According to PBE, a sheet of In3GaSe4 has a hole effective mass (harmonic mean over directions) of 4.393 mₑ.
According to r2SCAN, HfPbGeSiO8 (P-1) has a hole effective mass (harmonic mean over directions) of 1.701 mₑ and an E_mix (ref. Hf2GeSiO8 and Pb2GeSiO8, both C2/m) of 4.818 meV per atom.
At the mBJ level, MgCdZn6O8 (Cm) shows a hole effective mass (harmonic mean over directions) of 1.175 mₑ.
At the r2SCAN+D3(BJ) level, S (P3121) shows a hole effective mass (harmonic mean over directions) of 0.802 mₑ.
At the PBE+D3(BJ) level, an isolated sheet of poitevinite (H2CuSO5) (2 layers) shows a hole effective mass (harmonic mean over directions) of 2.389 mₑ and a maximum local spin moment of 0.623 Bohr magnetons.
At the PBE+D3(BJ) level, W3MoSe6Te2 (Pm) shows a hole effective mass (harmonic mean over directions) of 1.028 mₑ.
At the WC level, Ga3Al3As3Sb2P (P31m) shows a hole effective mass (harmonic mean over directions) of 0.176 mₑ and an E_mix (ref. GaAlAsSb and GaAlAsP, both P3m1) of -5.457 meV per atom.
According to PBEsol+D3(BJ), an isolated sheet of ordered SnS1.5Se0.5 (Cm) (1 layer) has a hole effective mass (harmonic mean over directions) of 0.452 mₑ.